First-principles data

crystal; space group; functional; estimated energy of Ce³⁺'s lowest 4f-5d absorption [eV]
tetragonal Cs2NaCaH5; I4mm, tetragonal; r²SCAN+U ΔSCF, scaled to measurement; 2.47